Calculated properties

TaPt2Ni (I4/mmm) (+2% uniaxial strain along [001]) was studied in r2SCAN, where its D(E) averaged from about 0.2 eV below to about 0.2 eV above E<sub>F</sub> equals 0.396 states/eV per atom, its ⟨v<sub>F</sub>⟩ equals 5.195 10⁵ m/s, its energy relative to the unstrained structure equals 4.596 meV/atom and its stress along the uniaxial loading direction (positive for tension) equals 5.146 GPa.
Within r2SCAN, monoclinic Hg<sub>4</sub>ZnSeTe<sub>4</sub> (Cm, no. 8) (on the lattice of Cd4ZnSeTe4) is found to have a modulus of rigidity (Hill average) of 15.35 GPa, a VRH-averaged elastic modulus E of 41.35 GPa, a Poisson's ratio from the Hill-averaged bulk and shear moduli of 0.347, a v<sub>L</sub> (polycrystal) of 2.961 km/s, a transverse acoustic velocity v<sub>T</sub> in polycrystalline form of 1.435 km/s and a Θ<sub>D</sub> (elastic) of 150.5 K.
Within r2SCAN+rVV10, CrF6 (R-3) (at 2 GPa) is found to have a calculated min. direct gap of 1.909 eV.
rhombohedral ScZr<sub>3</sub>Co<sub>8</sub> (R3m, no. 160) was studied in LAK (remark: doubtful: it includes the strain energy of another functional's geometry), where its formation energy from the elements equals 0.11 eV atom⁻¹.
Within r2SCAN, tetragonal NbCrIr<sub>6</sub> (P4/mmm, no. 123) is found to have a reflectance at 589 nm of 61.40 %, a 589 nm refractive index of 4.890, an extinction coefficient at 589 nm of 3.998, a 193 nm refractive index of 1.029 and an extinction coefficient at 193 nm of 2.333.
C2H6Cd (P21/c) was studied in HSE06+D3, where its electron effective mass m* equals 0.98 mₑ.
trigonal V<sub>2</sub>Sn<sub>3</sub>S<sub>6</sub>Se<sub>4</sub> (P3m1, no. 156) (+3% uniaxial strain along [11-20], other dimensions held) was studied in r2SCAN+D3(BJ), where its mean nearest-neighbour (NN) spacing equals 2.488 Å, its shortest Se–neighbor distance in the first coordination shell equals 2.538 Å and its longest Se bond length in the first coordination shell equals 2.692 Å.
monoclinic BaCu<sub>2</sub>InSe<sub>3</sub>S (Cm, no. 8) (-1.5% uniaxial strain along [010]) was studied in r2SCAN, where its D(E) averaged from about 0.2 eV below to about 0.2 eV above E<sub>F</sub> equals 0.397 states/eV per atom, its energy relative to the unstrained structure equals 1.253 meV/atom and its stress along the uniaxial loading direction (positive for tension) equals -1.009 GPa.
Pb2BO3Br (P321) was studied in MACE-MPA-0 (machine-learned potential) (remark: without LO-TO splitting), where its highest phonon wavenumber at q = 0 (without LO–TO splitting) equals 1142 cm^-1.
Within MS1, AgIn5 (I4/mcm) (at 3 GPa) (remark: doubtful) is found to have a D(E) averaged from about 0.4 eV below to about 0.4 eV above E<sub>F</sub> of 0.335 states/eV per atom.
tetragonal InBiTa<sub>2</sub>O<sub>8</sub> (I-4, no. 82) was studied in HSE06, where its formation energy from the elements equals -2.27 eV atom⁻¹.
tetragonal RuPt<sub>2</sub>Ni<sub>2</sub>Al<sub>5</sub> (P4mm, no. 99) was studied in PET-OMat-S (machine-learned potential) (remark: without LO-TO splitting), where its highest phonon wavenumber at q = 0 (without LO–TO splitting) equals 400 cm^-1.
orthorhombic Y<sub>2</sub>Sc<sub>6</sub>SbAs<sub>7</sub> (Imm2, no. 44) was studied in SevenNet-l3i5 (machine-learned potential), where its V/N equals 22.4 A^3/atom.
Within PET-OMat-S (machine-learned potential), Cs2RuCl5Br (I4mm) (-1.5% uniaxial strain along [100]) is found to have an energy relative to the unstrained structure of 0.364 meV/atom and a stress along the uniaxial loading direction (positive for tension) of -0.253 GPa.
rhombohedral InAl<sub>2</sub>C (R-3m, no. 166) was studied in MACE-MPA-0 (machine-learned potential), where its formation energy from the elements equals 0.04 eV atom⁻¹.
Within LDA, orthorhombic Ta<sub>3</sub>Rh (Cmcm, no. 63) is found to have a D(E) averaged from about 0.2 eV below to about 0.2 eV above E<sub>F</sub> of 0.805 states/eV per atom.